Simulation summary

## α-cristobalite SiO2(101) with a single-silanol density of 4.9 nm⁻², band of the antisymmetric Si-O stretch of O bonded to two Si (one mode per cell) at the reacting site after the step O-H* + SiMe3(OMe) → O-SiMe2(OMe)* + CH4, simulation cell of 1.6 nm²
DFT (PBEsol) results
remark: such values missed their lab check in r2SCAN+rVV10; the product may have lower forms
harmonic wavenumber: 1160 cm-1